- amorphous InGaZnO4 of low density (4.75 g/cm³), O atom (bonded to 2 In and 1 Ga; to 3 In and 1 Ga without the defect; 3.30 Å from the defect) at an O vacancy holding two H (charge +2; as one H on metal and a hydroxyl; the missing O was bonded to 2 In, 1 Ga and 1 Zn; nearest metals Zn at 2.0 Å, Ga at 2.1 Å, In at 2.6 Å, In at 2.7 Å and Ga at 3.3 Å): r2SCAN (remark: such values missed their lab check; a learned potential made the glass) quadrupole coupling C_Q of ¹⁷O 2.33 MHz, field-gradient asymmetry η 0.77
- the gas-phase dissociative ionization e⁻ + SbH2Cl → SbH2 + Cl⁺ + 2 e⁻: B2GP-PLYP-D3(BJ)//ωB97X-D3(BJ) (remark: not checked against measurements) thermochemical threshold energy at 0 K 16.05 eV
- perovskite BaTiO3, (111) film clamped to the lattice of SrRuO3, space group R3m, pseudocubic axes a ≤ b ≤ c: LDA (remark: not checked against measurements) lattice constant a 3.906 Å, lattice constant b 3.907 Å, lattice constant c 3.907 Å, volume per formula unit 59.58 Å³, mean bond angle at the anions that join octahedra 176.2 degrees, largest deviation of a cell angle from 90° 1.2 degrees
- dissociation of adsorbed SiHCl₂ into adsorbed SiHCl and Cl on W(110): rev-vdW-DF2 (remark: the saddle is mainly another motion than the bond's breaking) Si-Cl distance in the transition state (breaking bond) 2.30 Å, magnitude of the transition state's imaginary frequency (rigid slab) 21 cm-1, net Bader charge on the adsorbate in the transition state -0.62 e, zero-point correction to the forward barrier -0.01 eV
- Mo(110), with half a layer of O in threefold hollows (2×1), O atom (in CHO2; bonded to C, and to Mo of the surface; accepting an H bond from O) of reacted HCOOH (split into CHO2 (on Mo) and H (on O)), coverage 0.89 per nm²: RPBE ΔSCF on r2SCAN+rVV10 geometries (remark: not checked against measurements; other products may be lower) core-level O 1s binding-energy shift (relative to O bonded to C in gaseous HCOOH, after adding the adsorbate-free surface's work function) -1.86 eV
- ZrAl₃ (space group No. 139), (001) surface, outer planes as cut: Zr/Al/Al2/Al at depths of 0.0/0.1/2.3/4.4 Å, axes: 4.0 × 4.0 × 17.3 Å: optB88-vdW//rev-vdW-DF2 (remark: not checked against measurements) work function 4.21 eV; vs experiment: ZrAl3 (phase not stated): work function = 3.31 eV (1400 K, approximate)
- SiO₂/Si(001) (model 3), Si atom (bonded to 4 Si at 2.39 to 2.55 Å; 0.8 Å from the defect's centre; 4.2 Å into the Si from the interface) at a Si vacancy (charge -1; spin moment 1 μB; 4.8 Å into the Si from the interface) in a stack: PBEsol ΔSCF on HSE06 geometries (remark: atoms' shifts narrowly missed their lab check; one small model of the interface; atoms move off their sites; the frozen core made Si's shifts 12% too large in test molecules) initial-state part of the Si 2p shift (relative to the same atom without the defect) 0.49 eV, final-state (screening) part of the Si 2p shift (relative to the same atom without the defect) -0.28 eV
- amorphous Ga₂O₃ (a-Ga₂O₃), O atom (bonded to 4 Ga; to 3 Ga without the defect; 2.58 Å from the defect) at interstitial H (charge -1; as H on metal; nearest metals Ga at 1.6 Å, Ga at 2.5 Å, Ga at 2.6 Å, Ga at 2.8 Å and Ga at 3.7 Å): LAK on r2SCAN geometries (remark: such values missed their lab check; a learned potential made the glass; usually not the lowest form at this charge; includes a lasting rearrangement of the glass) quadrupole coupling C_Q of ¹⁷O 2.32 MHz
- Hf₀.₅Zr₀.₅O₂ (polar orthorhombic Pca2₁) doped with Gd on 6.25% of the cation sublattice and charge-balanced by vacancies on 1.56% of O sites, biaxially strained (-1%) (001) film, single Hf₁₅Zr₁₅Gd₂O₆₃ SQS, coherent polarization reversal through the tetragonal structure: LDA (remark: not checked against measurements) switching barrier 38.9 meV per formula unit, energy of the reversed state relative to the start, with the dopants left in place 20.2 meV per formula unit, spontaneous polarization (half the charge switched along c) 53.0 μC/cm²
- amorphous 1:1:4 indium-gallium-zinc oxide, O atom (bonded to 1 Ga and 3 Zn at 1.88 to 2.33 Å), quenched structure 1, no defects: HSE06 on r2SCAN geometries (remark: such values missed their lab check; a learned potential made the glass) quadrupole coupling C_Q of ¹⁷O 2.79 MHz
- clean TiN(100), reaction Hthd → thd* + H* (by O-H scission, with the H going to the surface's N; Hthd = 2,2,6,6-tetramethyl-3,5-heptanedione (enol)), lateral cell area: 1.78 nm²: RPBE//r2SCAN+rVV10 (remark: not checked against measurements) reaction energy (from the separated reactants to the adsorbed products) -0.04 eV
- Al_3 cluster adsorbed on Al(111), best structure from the search, no reaction with the substrate: PBEsol (remark: the same calculation in r2SCAN+rVV10 missed its lab check) binding energy per atom against isolated adatoms (positive if bound) 0.35 eV, energy to detach one atom as an isolated adatom 0.64 eV, energy per atom relative to the bulk metal 0.49 eV, binding energy per atom against free atoms (positive if bound) 3.32 eV
- polar orthorhombic (Pca21) ZrO2 with La on 6.25% of the cation sites and compensating vacancies on 1.56% of the O sites, stress-free, one quasi-random Zr30La2O63 cell, lowest unconstrained path found for polarization reversal in 32 formula units: r2SCAN+rVV10 (remark: not checked against measurements) switching barrier 30.6 meV per formula unit
- product complex of the gas-phase ligand exchange Al(CH3CH(CH3)O)(CH3)2 + SiH2Cl2 → Al(CH3CH(CH3)O)(CH3)Cl + SiH2ClCH3, S = 0: ωB97X-D3(BJ) Si-C distance (bond that the reaction forms) 1.85 Å, Si-C Mayer bond order (bond that the reaction forms) 1.16
- intermediate in the aqueous cleavage of the Y-O bond of Y(OH)2(H2O)-OSi(OH)3 (a cluster model of a silicate of Y) by HCl, 3 further explicit waters, etchant at 1 mol/L, its parts already together, a path on which the metal first binds the new group; at this point: with the bond whole and a new group other than water on the metal: ωB97M-V/SMD//B3LYP-D4 Y-O Wiberg bond order (bond to the leaving group) 0.55, intrinsic atomic orbital charge on the central Y 1.33 e, intrinsic atomic orbital charge on the leaving O -1.00 e, Y-Cl Wiberg bond order (new bond) 0.68
- gaseous Ni(C4H11NO)(acac)2 (C4H11NO has SMILES CN(C)CCO), from the crystal with space group P-1, 2 formula units per primitive cell: rev-vdW-DF2 dipole moment 2.73 D, lowest harmonic wavenumber 21 cm-1, mean Ni-O bond length 2.045 Å, mean Ni-N bond length 2.159 Å